Calculated properties

According to r²SCAN, Al substituting for Pb in PbGeI4 (space group C2/m) (16.7% Al) has a net spin magnetization integrated over the cell of 1 μ_B and a highest spin moment of any atom of 0.447 μ_B. At the PBEsol level, a neutral W antisite on the Y site (WY) in monoclinic lithium yttrium double tungstate (space group P2/c) (48 atoms per supercell) shows a net spin magnetization integrated over the cell of 3 μ_B. At the HISS level, a Mo-for-Mn substitution (MoMn) (site 1 of 2) in monoclinic Mn$_{3}$Rh$_{2}$Se$_{8}$ (space group C2/m) (1 in every 6 substituted) (remark: not the ground state) shows a net spin magnetization integrated over the cell of 21 μ_B and a highest spin moment of any atom of 4.624 μ_B. At the rSCAN level, a neutral Cu antisite on the La site (CuLa) in trigonal LaCu$_{2}$InO$_{4}$ (space group P$\bar{3}$m1) (32 atoms per supercell) shows a net spin magnetization integrated over the cell of 2 μ_B and a highest spin moment of any atom of 0.786 μ_B. According to PBEsol, a N-for-O substitution (NO) (next to 2 Pt and 1 Ti) in tetragonal TiPtO$_{4}$ (space group I4$_{1}$md) (1 in every 24 substituted) has a net spin magnetization integrated over the cell of 1 μ_B and a highest spin moment of any atom of 0.499 μ_B. At the PBEsol level, a neutral Cl-site vacancy (VCl) in tetragonal Rb$_{2}$CaCl$_{2}$I$_{2}$ (space group I4/mmm) (35 atoms per supercell) shows a net spin magnetization integrated over the cell of 1 μ_B and a highest spin moment of any atom of 0.056 μ_B. At the r2SCAN+D3(BJ) level, a Ta-for-vanadium substitution (Ta$_\text{V}$) in monoclinic H$_{2}$VO$_{3}$ (space group C2/c) (25% Ta-doped) shows a net spin magnetization integrated over the cell of 4 μ_B and a highest spin moment of any atom of 1.153 μ_B. According to TM, a neutral Pb-on-Se antisite (site 3 of 3) in Pb5SSe3Te (space group Cm) (30-atom cell) (remark: doubtful: the moment doesn't fit the electron count, so bands are partly filled on this k-mesh) has a net spin magnetization integrated over the cell of 1.757 μ_B and a highest spin moment of any atom of 0.319 μ_B. According to mTASK, a neutral Ge-site vacancy (VGe) (site 1 of 2) in tetragonal LuGe$_{2}$TaO$_{8}$ (space group I$\bar{4}$) (24 atoms per supercell) has a net spin magnetization integrated over the cell of 4 μ_B and a highest spin moment of any atom of 0.758 μ_B. At the HSE06 level, a H-for-O substitution (H$_\text{O}$) (2-fold site) in monoclinic magnesium metavanadate (space group C2/m) (1 in every 36 substituted) shows a net spin magnetization integrated over the cell of 1 μ_B and a highest spin moment of any atom of 0.759 μ_B. According to HSEsol, a Pb-for-In substitution (PbIn) in orthorhombic InGeI$_{3}$ (space group Cmcm) (1 in every 6 substituted) (remark: doubtful) has a net spin magnetization integrated over the cell of 1 μ_B. At the HISS level, a Cu-for-Ni substitution (CuNi) (site 2 of 2) in trilayer nickelate La-438 (1 in every 6 substituted) shows a net spin magnetization integrated over the cell of 3 μ_B and a highest spin moment of any atom of 0.864 μ_B. According to PBEsol, a Mo-for-Mg substitution (MoMg) in tetragonal magnesium dicarbide (space group P4$_{2}$/mnm) (1 in every 16 substituted) has a net spin magnetization integrated over the cell of 2 μ_B and a highest spin moment of any atom of 1.055 μ_B. According to r²SCAN, N substituting for O (site 2 of 3) in AgInSe2O8 (space group C2/m) (1 in 32) has a net spin magnetization integrated over the cell of 1 μ_B and a highest spin moment of any atom of 0.356 μ_B. At the HSE06+D3(BJ) level, a neutral S antisite on the Se site (S$_\text{Se}$) (site 3 of 3) in trigonal W$_{3}$VS$_{5}$Se$_{3}$ (space group P3m1) (36 atoms per supercell) shows a net spin magnetization integrated over the cell of 3.001 μ_B and a highest spin moment of any atom of 1.122 μ_B. At the LDA level, a neutral Se vacancy (site 3 of 3) in Pb8S5Se3 (space group Pm) (32-atom cell) shows a net spin magnetization integrated over the cell of 0.000 μ_B and a highest spin moment of any atom of 0.000 μ_B. According to r²SCAN, a Cd-for-Hg substitution (CdHg) in monoclinic CuHgF$_{5}$ (space group C2/m) (1 in every 4 substituted) has a net spin magnetization integrated over the cell of 0.000 μ_B and a highest spin moment of any atom of 1.160 μ_B. According to r2SCAN+D3(BJ)-ATM, a neutral Hf-site vacancy (VHf) (site 3 of 5) in monoclinic ordered Hf$_{2.5}$Zr$_{0.5}$N$_{2}$O$_{3}$ (space group Cm) (32 atoms per supercell) has a net spin magnetization integrated over the cell of 4 μ_B and a highest spin moment of any atom of 1.083 μ_B. At the LAK level, a Pb-for-Al substitution (PbAl) in tetragonal BeAl$_{2}$SiN$_{4}$ (space group I$\bar{4}$2m) (1 in every 16 substituted) shows a net spin magnetization integrated over the cell of 1 μ_B and a highest spin moment of any atom of 0.160 μ_B. At the DD-r2SCANH level, a Zn-for-Al substitution (ZnAl) (site 4 of 4) in trigonal ordered In$_{0.125}$Ga$_{0.375}$Al$_{0.5}$N (space group P3m1) (1 in every 12 substituted) (remark: doubtful) shows a net spin magnetization integrated over the cell of 0.111 μ_B and a highest spin moment of any atom of 0.022 μ_B. At the r²SCAN level, V substituting for Fe in epsilon-FeSi (space group P213) (1 in 16) (remark: doubtful: the moment doesn't fit the electron count, so bands are partly filled on this k-mesh) shows a net spin magnetization integrated over the cell of 17.68 μ_B and a highest spin moment of any atom of 1.547 μ_B. According to rVV10, a neutral Cl-site vacancy (VCl) (1-fold site) in orthorhombic iron(IV) chloride (space group Cmmm) (40 atoms per supercell) has a net spin magnetization integrated over the cell of 3 μ_B and a highest spin moment of any atom of 3.656 μ_B. According to PBEsol, La substituting for Sr in tetragonal SrTiO3 (space group I4/mcm) (1 in 8) (remark: doubtful) has a net spin magnetization integrated over the cell of 0.192 μ_B and a highest spin moment of any atom of 0.018 μ_B. At the PBEsol level, a neutral N self-interstitial (N$_\text{i}$) in monoclinic Li$_{3}$H$_{3}$N$_{2}$ (space group Pm) (32 atoms per supercell) shows a net spin magnetization integrated over the cell of 1 μ_B and a highest spin moment of any atom of 0.249 μ_B.